Computed values

formula, space group, case, method, remark, result
Nb2CoPt9, P4/mmm, -, r²SCAN, -, unsigned quadrupole coupling constant (QCC) of Co 46.3 MHz; highest Co NQR frequency 9.91 MHz
C4H10Sb, P-1, -, r2SCAN+rVV10 shifted to the HSE06 gap, -, coefficient of direct absorption for 589 nm light 16 per μm
ordered AgTe0.5S0.5, Cmc2_1, -, r2SCAN+SOC, "The undoped crystal's own electrons and holes change the coefficient by 10 μV/K or more up to 10²⁰ per cm³ at 300 K, up to 10²⁰ at 600 K and up to 10²¹ at 900 K, and the second set's often at heavier doping and lower temperature too. Those values, of which some even have their sign reversed, hang on the overlap, and on giving electrons and holes the same relaxation time. r2SCAN can close a real gap. HSE06 gives these bands no gap", Seebeck coefficient S_a of the undoped material at 600 K -2 μV K⁻¹
2H-molybdenum disulphide, P6_3/mmc, "Sb_Mo center, optimal growth conditions for forming the defect", r2SCAN+rVV10 with HSE06 band edges, further charges may be stable, defect formation energy of the 0 charge state for E_F at the valence band edge 3.58 eV; defect formation energy of the -1 charge state for E_F at the valence band edge 3.91 eV; defect formation energy of the -2 charge state for E_F at the valence band edge 5.40 eV
Ba2GeP2, P2_1/c, -, r2SCAN+SOC, "The undoped crystal's own electrons and holes change the coefficient by 10 μV/K or more up to 10¹⁸ per cm³ at 600 K and up to 10¹⁹ at 900 K, and the second set's often at heavier doping and lower temperature too. Those values, of which some even have their sign reversed, hang on the gap, and on giving electrons and holes the same relaxation time. r2SCAN usually makes a gap too narrow. HSE06 gives these bands a gap of 0.94 eV", intrinsic electrical conductivity divided by the relaxation time at 300 K 4.4e-06 ×10¹⁸ per Ω m s
Pd15PtCu4, P4/mmm, -, r2SCAN+SOC, -, Pt orbital moment for magnetization along the c axis 0.088 μ_B; platinum orbital moment m_orb for S ∥ a 0.180 μ_B
AuBe12, I4/mmm, 197Au Mössbauer parameters, r²SCAN, -, nuclear quadrupole splitting of Au 0.73 mm/s; principal component of the electric field gradient at the gold site 6.84 ×10²¹ V/m²; Au-site field-gradient asymmetry parameter 0.00
TaMnRu2, P4/mmm, -, r2SCAN+SOC, -, Mn orbital moment for magnetization along the c axis 0.024 μ_B; manganese orbital moment m_orb for S ∥ a 0.027 μ_B